DFT results

formula  space group  theory  λ<sub>e</sub>-ph
A15 Mo3Sn  Pm-3n  linear response in PBEsol  0.44
OsRhAs<sub>2</sub>  P2<sub>1</sub>/m  linear response in r²SCAN  0.75